When Al3InP4 in Cm is calculated with HSE06 (remark: doubtful: it includes the strain energy of another functional's geometry), the excess enthalpy over a mechanical mixture of P63mc InP and P63mc AlP is 16.50 meV atom⁻¹.